First-principles data

A 2D sheet of MoTe$_{4}$W (uniaxially strained by +6% along a shortest lattice vector) was studied in HSE03, where its theoretical band gap equals 1.11 eV.
Within AM05, monoclinic NaNiO$_{2}$ (No. 14) (+3% biaxial strain in (001), no Poisson relaxation) is found to have a theoretical band gap of 0.00 eV.
Within PBE, NbRe3S4Te4 (R3m) is found to have an electronic DOS in a window of about ±0.4 eV centered on the Fermi energy of 0.390 states/eV per atom.
monoclinic S$_{5}$Se$_{2}$Sn$_{4}$Te (No. 8) ((001)-plane biaxial strain: +0.75%) was studied in r2SCAN, where its strain energy equals 0.800 meV atom⁻¹ and its mean biaxial stress (tension positive) equals 0.712 GPa.